Simulation summary

| Crystal | Symmetry | Case | Theory | Result |
|---|---|---|---|---|
| In<sub>5</sub>Cl<sub>3</sub>I<sub>2</sub> | C2/m | (010) face, 4.8 Å slab | DFT (LDA) | valence band maximum below the vacuum level 5.3 eV |
| CoNi<sub>2</sub>InSb | P-6m2 | - | DFT-PBEsol | N(E) within ~0.2 eV of E<sub>F</sub> 0.883 states/eV per atom; Voigt–Reuss–Hill shear modulus 57.99 GPa; Young's modulus (Voigt–Reuss–Hill average) 153.8 GPa; elastic stiffness c11 243.2 GPa; elastic stiffness c12 157.1 GPa; elastic stiffness c13 65.96 GPa |
| Y<sub>5</sub>Ir<sub>3</sub> | P6<sub>3</sub>/mcm | - | HISS | N(E) within ~0.4 eV of E<sub>F</sub> 0.565 states/eV per atom |
| CuAg<sub>3</sub>Si<sub>2</sub>Se<sub>6</sub> | P1 | - | PET-OMat-S (machine-learned potential) | enthalpy of formation -0.2 eV/atom |